At the anisotropic Eliashberg theory in r2SCAN level, Zr8C4N (R-3m) shows a superconducting transition temperature from anisotropic Eliashberg theory in r2SCAN, including any correction for spin-orbit coupling of 0.0 K. According to anisotropic Eliashberg theory in r2SCAN, As1 C1 Ti3 (#63) has a superconducting transition temperature from anisotropic Eliashberg theory in r2SCAN, including any correction for spin-orbit coupling of 0.0 K. According to anisotropic Eliashberg theory in r2SCAN, As1 S3 Sc4 (#166) (spin-orbit: if heavy) has a superconducting transition temperature from anisotropic Eliashberg theory in r2SCAN, including any correction for spin-orbit coupling of 2.9 K. At the anisotropic Eliashberg theory in r2SCAN level, Ag5 Ba1 La4 (#123) shows a superconducting transition temperature from anisotropic Eliashberg theory in r2SCAN, including any correction for spin-orbit coupling of 1.3 K. According to anisotropic Eliashberg theory in r2SCAN, Cu1 Si3 Sr2 (#69) has a superconducting transition temperature from anisotropic Eliashberg theory in r2SCAN, including any correction for spin-orbit coupling of 0.0 K. According to anisotropic Eliashberg theory in r2SCAN, B1 S3 Sc4 (#166) (spin-orbit: if heavy) has a superconducting transition temperature from anisotropic Eliashberg theory in r2SCAN, including any correction for spin-orbit coupling of 15.2 K. At the anisotropic Eliashberg theory in r2SCAN level, AuCu3-type YIn3 (#221) shows a superconducting transition temperature from anisotropic Eliashberg theory in r2SCAN, including any correction for spin-orbit coupling of 1.0 K. At the anisotropic Eliashberg theory in r2SCAN level, Ti6AlGe (P-6m2) shows a superconducting transition temperature from anisotropic Eliashberg theory in r2SCAN, including any correction for spin-orbit coupling of 1.4 K. According to anisotropic Eliashberg theory in r2SCAN, Ba1 In6 Pd1 (#123) has a superconducting transition temperature from anisotropic Eliashberg theory in r2SCAN, including any correction for spin-orbit coupling of 0.1 K.